Calculated properties

## Cd1 S2 Te2 Zn3 (Cmm2, orthorhombic), Ga_Zn (site 2 of 2), doped with 16.7% gallium and biaxially strained by -2% in the (010) plane (tetragonal {100})
DFT (PBEsol) results
calculated energy gap between occupied and unoccupied states: 0.000 eV

## Hf3 O1 Ti3 (Cm, monoclinic)
DFT (PBE) results
mean density of states in a window of roughly ±0.4 eV centred on E_F: 0.857 states/eV per atom